First-principles data

When the reaction MoO2Cl2* + SiCl3* → MoO2Cl* + SiCl4* on Mo/Si-terminated tetragonal MoSi2(110) is calculated with harmonic transition-state theory on r²SCAN+rVV10//rev-vdW-DF2 (remark: the same calculation in rev-vdW-DF2 missed its lab check on barriers), the log10 of the forward rate coefficient in s⁻¹ per surface site at 200 °C, for unit coverages of the reactants is 4.2, the log10 of the forward rate coefficient in s⁻¹ per surface site at 300 °C, for unit coverages of the reactants is 5.8, the log10 of the forward rate coefficient in s⁻¹ per surface site at 400 °C, for unit coverages of the reactants is 6.9 and the log10 of the reverse rate coefficient in s⁻¹ per surface site at 300 °C, for unit coverages of the reacting species is 10.1.
We ran harmonic transition-state theory on r²SCAN+rVV10//rev-vdW-DF2 on AlClI₃(a) → AlI₃(a) + Cl(a) on NiAl(110)-Al/Ni (remark: the same calculation in rev-vdW-DF2 missed its lab check on barriers; an adsorbate has partly split; no saddle was found on the path) and found that its decadic logarithm of the forward rate coefficient in s⁻¹ at 200 °C is 6.0, its decadic logarithm of the forward rate coefficient in s⁻¹ at 300 °C is 7.4 and its decadic logarithm of the forward rate coefficient in s⁻¹ at 400 °C is 8.3.
When the decomposition of surface-bound Si₂ to 2 surface-bound silicon atoms on the Ru(0001) facet is calculated with harmonic transition-state theory on rev-vdW-DF2 (remark: this method missed its lab check on barriers; an adsorbate's atoms are at most weakly bonded to each other), the decadic logarithm of the forward rate coefficient in s⁻¹ at 200 °C is 10.1, the decadic logarithm of the forward rate coefficient in s⁻¹ at 300 °C is 10.5 and the decadic logarithm of the forward rate coefficient in s⁻¹ at 400 °C is 10.8.
When the reaction Al(CH3CH(CH2)CH3)* + H* → Al* + CH3CH(CH3)CH3* on Al-terminated Al3Ti(110) is calculated with harmonic transition-state theory on rev-vdW-DF2 (remark: this method missed its lab check on barriers), the log10 of the forward rate coefficient in s⁻¹ per surface site at 200 °C, for unit coverages of the reactants is -5.2, the log10 of the forward rate coefficient in s⁻¹ per surface site at 300 °C, for unit coverages of the reactants is -1.9, the log10 of the forward rate coefficient in s⁻¹ per surface site at 400 °C, for unit coverages of the reactants is 0.3 and the log10 of the reverse rate coefficient in s⁻¹ per surface site at 300 °C, for unit coverages of the reacting species is -2.5.
We ran harmonic transition-state theory on optB88-vdW//rev-vdW-DF2 on the reaction CH3C(O)CHC(CH2)O* + O* → CH2C(O)CHC(CH2)O* + OH* on Rh(111) (remark: the same calculation in rev-vdW-DF2 missed its lab check on barriers; the barrier may be too low, as DFT didn't follow the whole path) and found that its log10 of the forward rate coefficient in s⁻¹ per surface site at 200 °C, for unit coverages of the reactants is 3.4, its log10 of the forward rate coefficient in s⁻¹ per surface site at 300 °C, for unit coverages of the reactants is 4.9, its log10 of the forward rate coefficient in s⁻¹ per surface site at 400 °C, for unit coverages of the reactants is 5.9 and its log10 of the reverse rate coefficient in s⁻¹ per surface site at 300 °C, for unit coverages of the reacting species is 5.2.
We ran harmonic transition-state theory on optB88-vdW//rev-vdW-DF2 on splitting of Mo(CH₂CHCHCH₂)₃* into co-products Mo(CH₂CHCHCH₂)₂* and CH₂CHCHCH₂* on the (110) face of molybdenum (remark: the same calculation in rev-vdW-DF2 missed its lab check on barriers; the barrier may be far too high, as the path may not begin at the reactant's lowest pose; no saddle, as the path falls straight to the products) and found that its decadic logarithm of the forward rate coefficient in s⁻¹ at 200 °C is 2.7, its decadic logarithm of the forward rate coefficient in s⁻¹ at 300 °C is 4.3, its decadic logarithm of the forward rate coefficient in s⁻¹ at 400 °C is 5.4, its log10 of the reverse rate coefficient in s⁻¹ per surface site at 300 °C, for unit coverages of the reacting species is -3.8 and its log10 of the reactive uptake coefficient per gas-surface collision at T = 300 °C is 0.0.
We ran harmonic transition-state theory on r²SCAN+rVV10//rev-vdW-DF2 on the reaction H2* → 2 H* on Mo/N-terminated β-Mo2N(001) (remark: the same calculation in rev-vdW-DF2 missed its lab check on barriers) and found that its decadic logarithm of the forward rate coefficient in s⁻¹ at 200 °C is 12.5, its decadic logarithm of the forward rate coefficient in s⁻¹ at 300 °C is 12.7, its decadic logarithm of the forward rate coefficient in s⁻¹ at 400 °C is 12.8, its log10 of the reverse rate coefficient in s⁻¹ per surface site at 300 °C, for unit coverages of the reacting species is 8.7 and its log10 of the reactive uptake coefficient per gas-surface collision at T = 300 °C is 0.0.
When CCHCC* → CHC* + C2* on Al/Co-terminated CoAl(110) is calculated with harmonic transition-state theory on r²SCAN+rVV10//rev-vdW-DF2 (remark: the same calculation in rev-vdW-DF2 missed its lab check on barriers; the slab's lower magnetic state isn't used), the decadic logarithm of the forward rate coefficient in s⁻¹ at 200 °C is 1.2, the decadic logarithm of the forward rate coefficient in s⁻¹ at 300 °C is 3.2 and the decadic logarithm of the forward rate coefficient in s⁻¹ at 400 °C is 4.5.
When cleavage of iodine from surface-bound SiHI₂, with SiHI and I both staying adsorbed, on tetragonal WSi₂(112) terminated by silicon is calculated with harmonic transition-state theory on optB88-vdW//rev-vdW-DF2 (remark: the same calculation in rev-vdW-DF2 missed its lab check on barriers; the path may rise further; only an estimate, as no saddle converged), the decadic logarithm of the forward rate coefficient in s⁻¹ at 200 °C is 7.3, the decadic logarithm of the forward rate coefficient in s⁻¹ at 300 °C is 8.2, the decadic logarithm of the forward rate coefficient in s⁻¹ at 400 °C is 8.8 and the log10 of the reverse rate coefficient in s⁻¹ per surface site at 300 °C, for unit coverages of the reacting species is 4.1.
When the reaction Ru(chd)(CO)3* → Ru(cyclo[CH2CHCHCHCHCH])(CO)3* + H* on Al-terminated RuAl(100) (chd: 1,3-cyclohexadiene) is calculated with harmonic transition-state theory on optB88-vdW//rev-vdW-DF2 (remark: the same calculation in rev-vdW-DF2 missed its lab check on barriers; an adsorbed state has a lower form, perhaps behind a barrier; the barrier may be too low, as DFT didn't follow the whole path), the decadic logarithm of the forward rate coefficient in s⁻¹ at 200 °C is 8.1, the decadic logarithm of the forward rate coefficient in s⁻¹ at 300 °C is 9.2 and the decadic logarithm of the forward rate coefficient in s⁻¹ at 400 °C is 10.0.
We ran harmonic transition-state theory on RPBE//rev-vdW-DF2 on loss of one H atom from adsorbed SiH₂CH₃ to the surface, forming SiHCH₃* and H*, on Si-terminated Mo₅Si₃(110) (remark: the barrier may be too low, as DFT didn't follow the whole path) and found that its decadic logarithm of the forward rate coefficient in s⁻¹ at 200 °C is 7.6, its decadic logarithm of the forward rate coefficient in s⁻¹ at 300 °C is 8.6, its decadic logarithm of the forward rate coefficient in s⁻¹ at 400 °C is 9.2 and its log10 of the reverse rate coefficient in s⁻¹ per surface site at 300 °C, for unit coverages of the reacting species is 8.2.
When the bond scission of adsorbed NHN that gives NH* and N* on tungsten (110) is calculated with harmonic transition-state theory on rev-vdW-DF2 (remark: this method missed its lab check on barriers), the decadic logarithm of the forward rate coefficient in s⁻¹ at 200 °C is 11.7, the decadic logarithm of the forward rate coefficient in s⁻¹ at 300 °C is 12.0, the decadic logarithm of the forward rate coefficient in s⁻¹ at 400 °C is 12.2 and the log10 of the reverse rate coefficient in s⁻¹ per surface site at 300 °C, for unit coverages of the reacting species is -8.7.
We ran harmonic transition-state theory on rev-vdW-DF2 on the decomposition of adsorbed CHOH to adsorbed COH and adsorbed H on the nitrogen-terminated (101̄1) face of ε-TaN (remark: this method missed its lab check on barriers) and found that its decadic logarithm of the forward rate coefficient in s⁻¹ at 200 °C is 7.1, its decadic logarithm of the forward rate coefficient in s⁻¹ at 300 °C is 8.3, its decadic logarithm of the forward rate coefficient in s⁻¹ at 400 °C is 9.1 and its log10 of the reverse rate coefficient in s⁻¹ per surface site at 300 °C, for unit coverages of the reacting species is 3.5.
We ran harmonic transition-state theory on optB88-vdW//rev-vdW-DF2 on dissociation of adsorbed cyclo[CH(SiH)CHCHCHCH] into cyclo[CH(Si)CHCHCHCH]* and H* on Ni/Si-terminated NiSi(111) (remark: the same calculation in rev-vdW-DF2 missed its lab check on barriers; the saddle is mainly another motion than the bond's breaking) and found that its decadic logarithm of the forward rate coefficient in s⁻¹ at 200 °C is 8.2, its decadic logarithm of the forward rate coefficient in s⁻¹ at 300 °C is 9.2, its decadic logarithm of the forward rate coefficient in s⁻¹ at 400 °C is 9.9 and its log10 of the reverse rate coefficient in s⁻¹ per surface site at 300 °C, for unit coverages of the reacting species is 2.8.
When the surface reaction CNH_ads → NH_ads + C_ads at the Hf/N-terminated (100) surface of HfN is calculated with harmonic transition-state theory on r²SCAN+rVV10//rev-vdW-DF2 (remark: the same calculation in rev-vdW-DF2 missed its lab check on barriers; the program warned about an electronic state; the barrier may be too low, as DFT didn't follow the whole path), the decadic logarithm of the forward rate coefficient in s⁻¹ at 200 °C is -0.2, the decadic logarithm of the forward rate coefficient in s⁻¹ at 300 °C is 2.0, the decadic logarithm of the forward rate coefficient in s⁻¹ at 400 °C is 3.6 and the log10 of the reverse rate coefficient in s⁻¹ per surface site at 300 °C, for unit coverages of the reacting species is 4.7.
We ran harmonic transition-state theory on r²SCAN+rVV10//rev-vdW-DF2 on loss of one Br atom from adsorbed SiBrN(CH₃)₂ to the surface, forming SiN(CH₃)₂* and Br*, on Si-terminated NbSi₂(101̄2) (remark: the same calculation in rev-vdW-DF2 missed its lab check on barriers) and found that its decadic logarithm of the forward rate coefficient in s⁻¹ at 200 °C is 5.8, its decadic logarithm of the forward rate coefficient in s⁻¹ at 300 °C is 7.2, its decadic logarithm of the forward rate coefficient in s⁻¹ at 400 °C is 8.1 and its log10 of the reverse rate coefficient in s⁻¹ per surface site at 300 °C, for unit coverages of the reacting species is 1.8.
We ran harmonic transition-state theory on optB88-vdW//rev-vdW-DF2 on the Al(C₂H₅)₃F* → Al(C₂H₅)₂F* + C₂H₅* reaction on aluminum-terminated γ-TiAl(110) (remark: the same calculation in rev-vdW-DF2 missed its lab check on barriers) and found that its decadic logarithm of the forward rate coefficient in s⁻¹ at 200 °C is 4.4, its decadic logarithm of the forward rate coefficient in s⁻¹ at 300 °C is 5.7, its decadic logarithm of the forward rate coefficient in s⁻¹ at 400 °C is 6.6 and its log10 of the reverse rate coefficient in s⁻¹ per surface site at 300 °C, for unit coverages of the reacting species is 4.6.
We ran harmonic transition-state theory on optB88-vdW//rev-vdW-DF2 on *CH₂CHCH₂ → *CH₂CCH₂ + *H on theta-CuAl₂(001) (Al-terminated) (remark: the same calculation in rev-vdW-DF2 missed its lab check on barriers) and found that its decadic logarithm of the forward rate coefficient in s⁻¹ at 200 °C is -0.2, its decadic logarithm of the forward rate coefficient in s⁻¹ at 300 °C is 2.2, its decadic logarithm of the forward rate coefficient in s⁻¹ at 400 °C is 3.9 and its log10 of the reverse rate coefficient in s⁻¹ per surface site at 300 °C, for unit coverages of the reacting species is 3.9.
When the dissociation of SiH₃N(C(CH₃)(NCH(CH₃)₂))(CH(CH₃)₂)* into SiH₂N(C(CH₃)(NCH(CH₃)₂))(CH(CH₃)₂)* and H* on the Si-terminated CoSi₂(111) surface is calculated with harmonic transition-state theory on RPBE//rev-vdW-DF2 (remark: the reactant is unbound in this method, so this means little), the decadic logarithm of the forward rate coefficient in s⁻¹ at 200 °C is 6.9, the decadic logarithm of the forward rate coefficient in s⁻¹ at 300 °C is 7.7 and the decadic logarithm of the forward rate coefficient in s⁻¹ at 400 °C is 8.4.
When the reaction Ir(cyclo[CCHCHCHCH])* → Ir* + cyclo[CCHCHCHCH]* on Si-terminated IrSi(011) (axes b < a < c) is calculated with harmonic transition-state theory on r²SCAN+rVV10//rev-vdW-DF2 (remark: the same calculation in rev-vdW-DF2 missed its lab check on barriers; the saddle has no imaginary mode on a rigid slab), the decadic logarithm of the forward rate coefficient in s⁻¹ at 200 °C is -6.0, the decadic logarithm of the forward rate coefficient in s⁻¹ at 300 °C is -2.7, the decadic logarithm of the forward rate coefficient in s⁻¹ at 400 °C is -0.4 and the log10 of the reverse rate coefficient in s⁻¹ per surface site at 300 °C, for unit coverages of the reacting species is 7.6.
When SiH₂I₂(a) → SiH₂I(a) + I(a) on the (110) face of CsCl-prototype RuSi terminated by both Ru and Si is calculated with harmonic transition-state theory on RPBE//rev-vdW-DF2 (remark: it probably has a faster way to split; only an estimate, as no saddle converged), the decadic logarithm of the forward rate coefficient in s⁻¹ at 200 °C is 10.5, the decadic logarithm of the forward rate coefficient in s⁻¹ at 300 °C is 10.9, the decadic logarithm of the forward rate coefficient in s⁻¹ at 400 °C is 11.2, the log10 of the reverse rate coefficient in s⁻¹ per surface site at 300 °C, for unit coverages of the reacting species is 6.9 and the log10 of the reactive uptake coefficient per gas-surface collision at T = 300 °C is -0.1.
We ran harmonic transition-state theory on r²SCAN+rVV10//rev-vdW-DF2 on CH₂OH* → CH₂* + OH* on Al/Sc-terminated Al₃Sc(111) (remark: the same calculation in rev-vdW-DF2 missed its lab check on barriers) and found that its decadic logarithm of the forward rate coefficient in s⁻¹ at 200 °C is 7.0, its decadic logarithm of the forward rate coefficient in s⁻¹ at 300 °C is 8.1, its decadic logarithm of the forward rate coefficient in s⁻¹ at 400 °C is 8.8 and its log10 of the reverse rate coefficient in s⁻¹ per surface site at 300 °C, for unit coverages of the reacting species is -10.7.
We ran harmonic transition-state theory on RPBE//rev-vdW-DF2 on the reaction Ti(NH₂)Cl₂* + H* → Ti(NH₂)Cl* + HCl* on the N/Ti-terminated TiN(100) surface (remark: only an estimate, as no saddle converged; a reactant or product has no intact minimum) and found that its log10 of the forward rate coefficient in s⁻¹ per surface site at 200 °C, for unit coverages of the reactants is -7.2, its log10 of the forward rate coefficient in s⁻¹ per surface site at 300 °C, for unit coverages of the reactants is -3.5 and its log10 of the forward rate coefficient in s⁻¹ per surface site at 400 °C, for unit coverages of the reactants is -0.9.
We ran harmonic transition-state theory on optB88-vdW//rev-vdW-DF2 on CH₃O(a) → HCHO(a) + H(a) on CoSi(100)-Co/Si (remark: the same calculation in rev-vdW-DF2 missed its lab check on barriers) and found that its decadic logarithm of the forward rate coefficient in s⁻¹ at 200 °C is 5.3, its decadic logarithm of the forward rate coefficient in s⁻¹ at 300 °C is 6.5, its decadic logarithm of the forward rate coefficient in s⁻¹ at 400 °C is 7.4 and its log10 of the reverse rate coefficient in s⁻¹ per surface site at 300 °C, for unit coverages of the reacting species is 10.7.